compound & symmetry & case & theory & remark & result \\
\hline
BNdO$_{3}$ & Pnma & (101)-oriented surface, against: SiC & band alignment (HSE06, as a correction to r²SCAN) & 4f levels left out & HSE06 conduction band offset relative to cubic SiC 4.00 eV; HSE06 valence band offset (hole barrier) from cubic SiC 0.17 eV; HSE06 limiting barrier height for carriers from cubic SiC at the most stable facet 0.17 eV \\
O$_{6}$SrTa$_{2}$ & Pbcn & (010)-oriented surface, against: SiC & band alignment (HSE06, as a correction to r²SCAN) & about 0.6 eV more on a face of like energy & HSE06 conduction band offset relative to cubic SiC 1.82 eV \\
HfO$_{6}$TaY & P2$_{1}$/c & (001)-oriented surface, against: SiC & band alignment (HSE06, as a correction to r²SCAN) & about 0.5 eV more on a face of like energy & HSE06 conduction band offset relative to cubic SiC 1.81 eV \\
CaMgO$_{6}$TaY & Pc & (010)-oriented surface, against: SiC & band alignment (HSE06, as a correction to r²SCAN) & about 0.4 eV less on a face of like energy & HSE06 conduction band offset relative to cubic SiC 2.62 eV \\